formula; case; method; remark; result
zinc-blende BN; Vac_{B}–Hᵢ, charge -1, spin 1/2, about Cs symmetry, nucleus: N with 3 B at 1.52 to 1.53 Å, with the most spin; r²SCAN on HSE06 geometries; in a test radical the isotropic part was over 25% off the all-electron value; "isotropic ¹⁴N hfcc 56.5 MHz; ¹⁴N dipolar HFCC A_dip (A∥ = A_iso + 2A_dip) 31.6 MHz"
AlN; B_{Al}–Ga_{Al}, charge +1, spin 1/2, about C1 symmetry, nucleus: N with 3 Al at 1.88 to 1.90 Å, with the most spin; r²SCAN on HSE06 geometries; in a test radical the isotropic part was over 25% off the all-electron value; "isotropic ¹⁴N hfcc 47.0 MHz; ¹⁴N dipolar HFCC A_dip (A∥ = A_iso + 2A_dip) 36.4 MHz"
GaN; Ge_{Ga}–Nᵢ, charge +1, spin 1/2, about C1 symmetry, nucleus: N with 4 Ga at 1.93 to 1.96 Å, 2.83 Å from the atom with the most spin; HSE06; -; "isotropic ¹⁴N hfcc 9.42 MHz; ¹⁴N dipolar HFCC A_dip (A∥ = A_iso + 2A_dip) 2.06 MHz; C_Q(¹⁴N) -0.51 MHz; EFG asymmetry parameter η 0.80; net unpaired spin inside the atomic Voronoi polyhedron 0.038 electrons; net s-electron spin within the atom's projector augmented-wave sphere 0.004 electrons"